First-principles data

Task: estimate the rev-vdW-DF2 on r²SCAN+rVV10 geometries result for the reaction Si-O + CH3OH → Si-OCH3 + H-O of one molecule with one Si-O bond in amorphous SiO2 with one OH group to six Si (modelled as Si36O75H6) (at one 1.61 Å bond picked for a low product, with the attacked Si bonded to 4 O, and the leaving O to 2 Si at an angle of 141° to the bond) (remark: not checked against measurements; the glass is a bond-switching model).
Answer: pre-reaction complex (PRC) formation energy from the free gas molecule and the empty glass host -0.28 eV

Q: What does DFT (r2SCAN) give for AlTa2C (P63/mmc, No. 194)?
A: The mean net Bader charge per Ta atom is 1.03 e, the mean net Bader charge per Al atom is -0.08 e and the mean net Bader charge per C atom is -1.97 e.

Q: What does r²SCAN-D4/SMD//B3LYP-D4 give for the aqueous reaction CH3C(O)OOH + H12Si6 (SMILES [SiH2]1[SiH2][SiH2][SiH2][SiH2][SiH2]1) → CH3COOH + H12OSi6 (SMILES O1[SiH2][SiH2][SiH2][SiH2][SiH2][SiH2]1) (undissociated molecules at 1 mol/L in pure water, no explicit solvent) (remark: checked against only a few measurements)?
A: The Gibbs free energy change for the reaction at 25 °C is -458.3 kJ/mol.

Task: estimate the DFT-PBEsol result for RP-phase Sr3Ti2O7 ((001) film, -1% epitaxial strain, I4/mmm phase, ideal RP cell axes, a ≤ b) (remark: the same calculation in r2SCAN+rVV10 missed its lab check; r2SCAN+rVV10 missed a lab check of how strain shifts anatase's soft mode).
Answer: ω_soft (E ∥ a) 100 cm⁻¹, polar soft-mode frequency ω_SM along b 100 cm⁻¹, ratio of the soft-mode dielectric strength to the ionic permittivity along a 0.11 and soft-mode fraction of the ionic dielectric constant along b 0.11

Task: estimate the DFT (r2SCAN) result for interstitial C near the interface of nitrided SiO2 on the polar faces of 4H-SiC (0.6 Å into the amorphous SiO2 from interface 2, the C face, (000-1), of 4H-SiC against nitrided SiO2, bonded to 1 N + 1 O + 1 Si at charge +2, bonded to 1 N + 1 O + 2 Si at charge -2, Fermi level at the VBM of 4H-SiC, against graphite) (remark: one site in one model; not checked against measurements).
Answer: E_f (q = +2) 3.78 eV

Q: What does r²SCAN with semicore states give for a Zn atom (bonded to 4 O at 1.90 to 2.02 Å) in a-InGaZnO (In:Ga:Zn = 1:3:6) (non-defective cell, melt-quench realization 8) (remark: such values missed their lab check; a learned potential made the glass)?
A: The C_Q (e²qQ/h) of ⁶⁷Zn is 15.4 MHz.

Q: What does rev-vdW-DF2 give for the reaction Al(N(CH3)2)* → Al* + N(CH3)2* on Al/Rh-terminated RhAl(110) precovered with 15.8 Al per nm² (A = 1.01 nm²) (remark: this method puts whole depositions too far uphill; the surface itself rearranges)?
A: The energy change of the surface reaction, each species adsorbed on its own is 0.35 eV.

Q: What does DFT (r2SCAN) give for Zn2SnO4 (P4122) with Ga on 6.25% of the Zn sites (1.5×10²¹ cm⁻³) (periodic array of neutral dopants, site beside 6 O, at the undoped r2SCAN lattice, site symmetry 2, no spin-orbit coupling) (remark: the same calculation in HSE06 missed its lab check; another form is close in energy, and other methods may prefer it)?
A: The rigid-band blue shift of the absorption edge of the undoped host at the same electron density is 1.375 eV, the m*_opt (undoped host, rigid bands, same electron concentration) is 0.471 m_0 and the ħω_p (unscreened, undoped host in the RBA, equal electron density) is 2.13 eV.